Calculated properties

bare Ru(0001) against ZrO₂(1̄11) (monoclinic, hydroxylated, 4.5 bridging OH per nm²), initial uptake of tricarbonyl(trimethylenemethane)ruthenium after the inhibitor butylphosphonic acid (100 Pa; a layer with a one-molecule gap in each cell wherever it stays), precursor pressure of 10 Pa / transition-state theory on r2SCAN+rVV10 (no better than guessing on published processes) (remark: this method missed its lab check on sticking probabilities; first steps on ideal surfaces, not a film's selectivity; this approach missed its lab check on selectivity; uptake on Ru(0001) is rough; uptake on ZrO2 is rough) / lg of the substrate-to-substrate uptake rate ratio, Ru(0001) divided by ZrO₂, T = 150 °C: 3.9 / lg of the substrate-to-substrate uptake rate ratio, Ru(0001) divided by ZrO₂, T = 250 °C: 3.0